r²SCAN+rVV10 run on TaO₂I in Cmcm, orthorhombic, absolute temperature 300 K finished: median group speed of heat-carrying modes in the direction of poorest heat conduction = 1.2 km s⁻¹, median τph (heat carriers, lowest-κ direction) = 110 ps
PBEsol+U run on SrCaCu₂O₄ in I4/mmm, tetragonal (remark: has imaginary modes) finished: optical dielectric constant = 8.99, index of refraction = 3.00, optical birefringence = 1.345, reflectance in the transparent region below the gap = 0.250, αe = 17.2 Å³ per formula unit, frequency of the highest polar LO mode = 616 cm-1